Calculated properties

Formula, Symmetry, System, Method, Remark, Result
ZnHgC4N4Se4, "P1, triclinic", -, DD-RSH-CAM, -, computed largest Eg near the Fermi energy 5.006 eV; computed gap between the highest occupied and lowest unoccupied levels 5.006 eV
Cu7Au3, "C2/m, monoclinic", "(100) surface, d_slab = 19.9 Å", r2SCAN meta-GGA, -, γ_surf 1.44 J m⁻²
BiIn2SbO8, "Immm, orthorhombic", -, rSCAN, doubtful: the gap is so narrow that the bands may be inverted, harmonic average of the effective mass of holes over crystal directions 1.541 m_0
Pb4Ni3La4, "R3, rhombohedral", "point defect Sr_La (7-fold site), 1 of 12 replaced", HSE06 hybrid DFT, -, D(E) averaged from about 0.4 eV below to about 0.4 eV above EF 0.500 states/eV per atom